{"formula": "Sr8S2TeSe5", "sg": "Immm", "xc": "r2SCAN meta-GGA", "volume [Å³ per atom]": 30.9}
{"formula": "Sc-Pt-In compound Sc3Pt4In", "sg": "R-3m", "xc": "DFT (PBEsol)", "calculated band gap [eV]": 0.00}
{"formula": "BaGe2PdSi", "sg": "I4mm", "case": "(100) facet, thickness t = 4.5 Å", "xc": "HSE06 hybrid DFT", "remark": "doubtful: it includes the strain energy of another functional's geometry", "surface energy [J/m²]": 0.76}
{"formula": "cesium oxide CsO", "sg": "Cmce", "case": "(110) facet, thickness t = 13.3 Å", "xc": "HSE12s", "ionization potential [eV]": 2.76}
{"formula": "lutetium tin chloride Lu2SnCl2", "sg": "P-3m1", "case": "freestanding sheet, layer count 2", "xc": "optB88-vdW", "cleavage energy [J/m²]": 0.35}
{"formula": "C49 Si2Ti", "case": "substitutional Pt impurity at the Si site (Pt_Si) (12-fold site), 1-in-20 replacement", "xc": "DFT-LDA", "density of states within about 0.4 eV of the Fermi level [states/eV per atom]": 0.368}
{"formula": "rhombohedral β-CCuNS", "case": "substitutional Al impurity at the C site (Al_C), 1-in-13 replacement", "xc": "DFT (PBEsol)", "net spin moment of the cell [μB]": 1, "largest spin moment on one atom [μB]": 0.390}
{"formula": "AsIrSb", "case": "thin film exposing the (001) face, around 9 Å in thickness, indices relative to the ordered structure's axes, outermost As exchanged for P", "xc": "mBEEF", "work function [eV]": 4.98}
{"formula": "hafnium zirconium titanium nitride HfZr4Ti2N7", "sg": "R3m", "xc": "SevenNet-l3i5 (machine-learned potential)", "shear modulus (Hill average) [GPa]": 124.6, "Young's modulus (Hill average) [GPa]": 320.8, "elastic constant C11 [GPa]": 408.1, "elastic constant C12 [GPa]": 169.8, "elastic constant C13 [GPa]": 182.2, "elastic constant C33 [GPa]": 378.2}
{"formula": "ordered CdS0.75Se0.25", "sg": "Pmn2_1", "case": "(110) facet, thickness t = 10.9 Å", "xc": "r2SCAN meta-GGA", "ionization potential [eV]": 6.24}
{"formula": "Zr2TiRe8Al", "sg": "P3m1", "xc": "r2SCAN meta-GGA", "density [g/cm³]": 14.52, "mean distance to the nearest neighbour [Å]": 2.701, "lattice constant a [Å]": 5.209, "lattice constant c [Å]": 8.503, "mean distance from Ti to its 16 nearest neighbours [Å]": 3.085, "mean distance from Zr to its 16 nearest neighbours [Å]": 3.084}
{"formula": "As2BaCa2O8", "sg": "R-3", "case": "neutral As vacancy (V_As), vs. pure elements, 26 atoms/cell", "xc": "SCAN+rVV10", "remark": "doubtful: it includes the strain energy of another functional's geometry", "defect formation energy [eV]": 9.24}
{"formula": "scandium titanium tin nitride Sc2TiSnN", "sg": "P4/mmm", "xc": "HSE06 hybrid DFT", "energy of formation [eV per atom]": -1.11}
{"formula": "strontium palladium silicide SrPd2Si2", "sg": "I4/mmm", "case": "(100) facet, thickness t = 8.5 Å", "xc": "DFT (PBEsol)", "surface energy [J/m²]": 1.17}
{"formula": "Co-Ni-Ru-Cu compound CoNi2RuCu3", "sg": "Imm2", "xc": "r2SCAN meta-GGA", "density of states within about 0.4 eV of the Fermi level [states/eV per atom]": 0.886, "spin polarisation near the Fermi level [%]": -44.63, "largest spin moment on one atom [μB]": 1.960, "energy of mixing from CoNi3Cu3 and CoRu3Cu3 in the Imm2 structure [meV/atom]": 51.72}
{"formula": "zirconium nitride Zr3N2", "sg": "R-3c", "case": "(0001) facet, thickness t = 10.4 Å", "xc": "optB88-vdW", "work function [eV]": 4.19}
{"formula": "AsGe3LaRh6", "sg": "P-6m2", "xc": "r2SCAN meta-GGA", "density of states within about 0.4 eV of the Fermi level [states/eV per atom]": 0.380}
{"formula": "HfSeTe", "sg": "C2/m", "case": "sheet, 2 layers", "xc": "r2SCAN+D3(BJ)", "calculated smallest direct gap [eV]": 0.380}
{"formula": "L12 FePd3", "case": "substitutional Pb impurity at the Fe site (Pb_Fe), 1-in-8 replacement", "xc": "HISS", "density of states within about 0.4 eV of the Fermi level [states/eV per atom]": 0.360, "spin polarisation near the Fermi level [%]": -35.40, "largest spin moment on one atom [μB]": 3.943}
{"formula": "MgZrN2", "sg": "I41/amd", "case": "(101) surface, 4.0 Å film", "xc": "HSE06 hybrid DFT", "remark": "doubtful", "ionization potential [eV]": 4.75}
{"formula": "zirconium platinum silicide ZrPtSi", "sg": "P6_3mc", "case": "(10-10) facet, thickness t = 7.3 Å", "xc": "DFT (PBEsol)", "surface energy [J/m²]": 2.29}
{"formula": "Ag4ClHg2S5Se2Sn2", "sg": "P1", "case": "near pair", "xc": "DFT-LDA", "calculated gap between filled and empty levels [eV]": 0.175}
{"formula": "Ta-Pd compound TaPd3", "sg": "Pmmn", "case": "(001) facet, thickness t = 4.8 Å", "xc": "HSE06 hybrid DFT", "remark": "doubtful: it includes the strain energy of another functional's geometry", "surface energy [J/m²]": 1.69}
{"formula": "yttrium palladium arsenide YPdAs", "sg": "P31m", "case": "substitutional Mg impurity at the As site (Mg_As) (next to 3 Pd and 6 Y), 1-in-9 replacement", "xc": "r2SCAN+D3(BJ)", "substitution energy [eV]": 4.24}